Computed values

formula, space group, case, functional, remark, result
ZrTi₂O₆, C2, "neutral Zr interstitial, 36-atom cell", GW (G0W0@r2SCAN), -, calculated largest Eg near the Fermi energy 3.387 eV; calculated energy of the lowest unoccupied state relative to the highest occupied state 1.667 eV
Cs₂OsO₂F₄, C2/m, -, DFT-PBEsol, -, Debye temperature from elastic constants 169.9 K
NaLiCuF₆, P312, "(11-20) surface plane, 7.5 Å film", DFT-PBEsol, doubtful: this method may have relaxed the cell to another structure than the given one, density of states within about 0.2 eV of the Fermi energy 0.521 states/eV per atom; spin polarization ratio near the Fermi energy -53.10 %; largest atomic spin magnetic moment 0.563 μ_B
ZrGeSiN₄, I2₁2₁2₁, "neutral interstitial Li, 28-atom cell, from the pure elements", DFT-r2SCAN, -, formation enthalpy 2.04 eV
Ag₄Al₅, P-1, -, DFT-PBEsol, -, density of states within about 0.2 eV of the Fermi energy 0.296 states/eV per atom
β-WSi₂, -, "Cu at the Si position, 1 in 18", DFT-r2SCAN, -, substitution energy 0.01 eV
anti-ThCr2Si2-type La₂BiO₂, -, "B at the O position, 25% B", DFT-PBEsol, -, density of states within about 0.4 eV of the Fermi energy 0.325 states/eV per atom
Cs₂PdTe₂, Immm, "(100) surface plane, 6.1 Å film", HISS, -, calculated band gap 0.00 eV
MgAgBi, P4/nmm, -, HISS, -, calculated band gap 0.00 eV
Fe₆IrGa, R-3m, "neutral Fe-on-Ga antisite defect, 32-atom cell", r2SCAN+rVV10, -, density of states within about 0.4 eV of the Fermi energy 0.442 states/eV per atom; spin polarization ratio near the Fermi energy -16.37 %; total spin magnetic moment of the cell 70.92 μ_B; largest atomic spin magnetic moment 3.032 μ_B
Cu₄Cd₃SnBi₄, P-43m, -, MACE-MPA-0 (machine-learned potential), -, polycrystalline transverse sound velocity 1.268 km s⁻¹; Debye temperature from elastic constants 148.0 K
TaV₂Ru, F-43m, "(110) surface plane, 4.3 Å film", DFT-r2SCAN, -, surface energy per unit area 2.73 J m⁻²
MgCd₆ZnSe₈, I-4m2, "As at the Se position (next to 3 Cd and 1 Mg), 1 in 16", SevenNet-l3i5 (machine-learned potential), doubtful, substitution energy 1.69 eV
Nb₂Cu, -, "thin film exposing the (101) face, about 8 Å thick", DFT-PBEsol, -, work function Φ 4.25 eV
Pu₂Pd₂In, P4/mbm, "(101) surface plane, 6.9 Å film", SOGGA, not the ground state, work function Φ 3.21 eV
Ga₂BAs₂Sb, Imm2, -, DFT-PBEsol, -, polycrystalline longitudinal sound velocity 5.159 km s⁻¹; polycrystalline transverse sound velocity 3.074 km s⁻¹; Debye temperature from elastic constants 367.8 K
Fe₃Pt₂Ni, P4/mmm, -, PET-OMat-S (machine-learned potential), -, minimum optical phonon frequency ω_min at the Γ point (imaginary modes negative) 64.88 1/cm
VMoF₆, R-3, "neutral vacant vanadium site, 32-atom cell", DFT-HSE06, -, mean radial shift ⟨Δr⟩ of the defect's first neighbours (negative if inward) 0.256 Å; displacement d_max of the most displaced host atom 0.260 Å
Sc₆As₄TeS, C2/m, -, WC, -, density of states within about 0.4 eV of the Fermi energy 0.357 states/eV per atom
CoNi2, Immm, "(001) surface, 14.7 Å film", DFT-r2SCAN, -, work function Φ 4.52 eV
Pd₅Ni, P4/mmm, "(110) surface plane, 5.8 Å film", DFT (LDA), doubtful: it includes the strain energy of another functional's geometry, surface energy per unit area 2.31 J m⁻²
RbMnI3, P-1, "Te substituting for I (4-fold site), 1 in 18", DFT (LDA), -, calculated largest Eg near the Fermi energy 1.049 eV; calculated energy of the lowest unoccupied state relative to the highest occupied state 0.326 eV
RbMgSb, P4/nmm, "(100) surface, 21.8 Å film", DFT-HSE06, -, ionization energy 3.72 eV
ordered ZnS₀.₇₅Te₀.₂₅, P-4m2, "neutral vacant S site (site 1 of 2), 32-atom cell", DFT (LDA), -, calculated largest Eg near the Fermi energy 0.816 eV; calculated energy of the lowest unoccupied state relative to the highest occupied state 0.816 eV